Formula; Space group; Theory; Remark; Computed energy band gap [eV]; experimental value
orthorhombic Rb2TiO3; Cmce; an optimally tuned hybrid with spin-orbit coupling; -; 6.86; -
orthorhombic Li5CuN2; Pmmm; DD-r2SCANH with spin-orbit coupling; -; 1.14; -
rhombohedral CsAsF6; R-3m; HSE; -; 8.21; -
Ba2LuTaO6; Fm-3m; HSE; -; 5.05; -
tetragonal Lu2BiO2; I4/mmm; r²SCAN; -; 0.00; band gap = 0 eV (ThCr2Si2 type, a metal, no gap)
tetragonal LaAcAl2O6; I4/mmm; HSE; -; 5.19; -
triclinic BePdF6; P-1; HSE; -; 3.48; -
rhombohedral KErTe2; R-3m; HSE; 4f levels left out; 2.00; -